Calculations on non-crystalline antimony-tellurium-selenium (34 at.% Sb, 36 at.% Te and 30 at.% Se) with r2SCAN+rVV10 (remark: a learned potential made the glass) yield a density of 5.607 g/cm³, a Young's modulus of 21.1 GPa, a mean coordination of 2.57, a mean bond length of 2.775 Å and a formation energy of -0.0743 eV/atom.

With r²SCAN, we obtain for non-crystalline indium-silicon-tellurium-selenium (14 at.% In, 29 at.% Si, 38 at.% Te and 19 at.% Se) (remark: a learned potential made the glass) a static dielectric constant of 12.0.

With r2SCAN+rVV10, we obtain for non-crystalline gallium-germanium-selenium (10 at.% Ga, 49 at.% Ge and 41 at.% Se) (remark: a learned potential made the glass) a density of 4.922 g/cm³, a Young's modulus of 43.3 GPa, a mean coordination of 3.30, a mean bond length of 2.484 Å and a formation energy of -0.140 eV/atom.

Calculations on non-crystalline HZO (Hf:Zr = 63:37) with r2SCAN with HSE06's shift (remark: a learned potential made the glass) yield a calculated Tauc gap of 5.21 eV and a refractive index at 633 nm of 2.135.

With r2SCAN with HSE06's shift, we obtain for non-crystalline germanium-silicon-tellurium (32 at.% Ge, 33 at.% Si and 35 at.% Te) (remark: a learned potential made the glass; this method failed a lab check: Tauc gap, between like materials) a calculated Tauc gap of 0.660 eV.

Calculations on amorphous As34Sb8Te58 with r2SCAN with HSE06's shift (remark: a learned potential made the glass) yield a refractive index at 1550 nm of 4.703.

With r2SCAN with HSE06's shift, we obtain for non-crystalline SiB0.259C0.241N0.224 (mass density 2.537 g cm⁻³) (remark: a learned potential made the glass; this method failed a lab check: refractive index) a refractive index at 633 nm of 3.666.

With r2SCAN with HSE06's shift, we obtain for non-crystalline IGO (Ga:In = 89:11) (remark: a learned potential made the glass) a refractive index at 633 nm of 1.929.